First-principles data

According to hybrid DFT (HSE06), the (001) Pt₅Ni₇ surface (C2/m) (16.4 Å film) has a calculated band gap E_g of 0.0 eV.
According to hybrid DFT (HSE06), the (10-11) surface of AlB2-type TiB2 (P6/mmm) (10.1 Å film) has a calculated band gap E_g of 0.0 eV. When bulk TiB2 (P6/mmm) is measured, the band gap is 0 eV (a metal, no gap).
According to WC, CaPbHgO₂Cl₂ (Cm) has a calculated band gap E_g of 2.7 eV.
At the hybrid DFT (HSE06) level, the (110) Cu₂HgSiS₂Se₂ surface (Fmm2) (5.6 Å film) shows a calculated band gap E_g of 1.9 eV.
At the DFT-PBEsol level, PtZnCo₇ (Imm2) shows a calculated band gap E_g of 0.0 eV.
According to rev-vdW-DF2, PtS2 (Pbca) has a calculated band gap E_g of 0.9 eV. Experiment gives PtS2 (P-3m1) a band gap of 0.95 eV.
At the hybrid DFT (HSE06) level, RhCu3Al6 (P3m1) shows a calculated band gap E_g of 0.0 eV.
According to DFT (r2SCAN), the (10-10) surface of Ta2PdAl3 (P63/mmc) (13.4 Å film) has a calculated band gap E_g of 0.0 eV.
At the HSEsol level, the (100) CaSbO₄ surface (P1̄) (15.4 Å film) shows a calculated band gap E_g of 4.0 eV.
At the HSEsol level, the (010) Sr₆GeN₂ surface (C2/m) (10.5 Å film) shows a calculated band gap E_g of 0.0 eV.
At the DFT-PBEsol level, the (010) surface of α-Rb2Te (Pnma) (11.0 Å film) shows a calculated band gap E_g of 1.6 eV. Measurements on bulk Rb2Te (phase not stated) find a band gap of 3.3 eV.
According to hybrid DFT (HSE06), a film with its surfaces parallel to the (110) planes of Y₂ZnIn (about 8 Å thick, with Al for the outermost In) has a calculated band gap E_g of 0.0 eV.
According to vdW-DF2, Sc4TiSb5 (I4/mmm) has a calculated band gap E_g of 0.0 eV.
According to hybrid DFT (HSE06), the (0001) surface of FeRh4Si2 (R-3m) (13.3 Å film) has a calculated band gap E_g of 0.0 eV.
At the vdW-DF3-opt1 level, a film with its surfaces parallel to the (101̄0) planes of Na₃Sr₃Sb₂Bi (about 14 Å thick (on the ordered crystal's own axes)) shows a calculated band gap E_g of 0.4 eV.
According to DFT (r2SCAN), the (001) surface of TiNiCu2 (P4/nmm) (10.4 Å film) has a calculated band gap E_g of 0.0 eV.
At the hybrid DFT (HSE06) level, Nb₃C (Pmmn) shows a calculated band gap E_g of 0.0 eV.
At the PBEsol+DMFT level, the (110) surface of CrRu5Al4 (P4/mmm) (4.2 Å film) shows a calculated band gap E_g of 0.0 eV.
According to HISS+SOC, an atomically thin sheet of PoSbBr (P3m1) (4 layers) has a calculated band gap E_g of 0.0 eV.
According to hybrid DFT (HSE06), CaLa₂Ag₂Al₇ (R3m) has a calculated band gap E_g of 0.0 eV.
At the vdW-DF3-opt2 level, the (11-20) surface of Ti4CP2N (P-3m1) (7.8 Å film) shows a calculated band gap E_g of 0.0 eV.
At the DFT-PBEsol level, a film with its surfaces parallel to the (101̄1) planes of Ir₃Sn₄ (about 7 Å thick) shows a calculated band gap E_g of 0.0 eV.
According to DFT (r2SCAN), Rh₂Cu₃Ni₃Pd₄ (I4/mmm) has a calculated band gap E_g of 0.0 eV.
At the hybrid DFT (HSE06) level, the (010) LaPd₂Sn₂ surface (C2/m) (3.4 Å film) shows a calculated band gap E_g of 0.0 eV.